Simulation summary

At the HSE level, rhombohedral Pb<sub>3</sub>Si<sub>2</sub> [#166] shows a formation energy per atom of 0.4 eV atom⁻¹.